Computed values

(010) YSc₂N₃ surface [Immm], d_slab = 9.3 Å | DFT-PBEsol | electron affinity 3.31 eV
Mg4SiGe [R-3m], neutral Ge-on-Si antisite, under +1.6% of biaxial strain in the (0001) plane ({111} on the underlying cubic axes), 24-atom cell | DFT-PBE | theoretical gap between filled and empty levels 0.022 eV